{"compound": "Rb5PaO5", "space_group": "C2/c", "method": "r2SCAN", "E_above_hull [meV atom⁻¹]": 0.0, "E_coh [eV/atom]": 4.41, "volumetric mass density [g cm⁻³]": 4.83, "DFT+SOC formation energy [eV/atom]": -2.214}
{"compound": "Ac2SeO6", "space_group": "Fm-3m", "method": "r2SCAN", "effective mass of electrons [m₀]": 0.51}
{"compound": "Y6ZnS4", "space_group": "Cmcm", "method": "r2SCAN", "energy width ΔE of the hyperbolic window [eV]": 0.00, "avg. Im ε_inter for λ from 800 to 2500 nm": 30}
{"compound": "K3ScBr6", "space_group": "P21/c", "method": "r2SCAN+rVV10", "average QTAIM charge of K [e]": 0.85, "average QTAIM charge of Sc [e]": 1.94, "average QTAIM charge of Br [e]": -0.75}